First-principles data

| Formula | Space group | Functional | Result |
|---|---|---|---|
| Li2CaSi | Pmmn | r2SCAN | cell volume per atom 20.8 Å3/atom |
| MgPtSn intermetallic | No. 131 | r²SCAN, for the best-conducting or the mean polarisation | energy of the first plasmon for the polarisation of highest conductivity or averaged over polarisations 15.03 eV |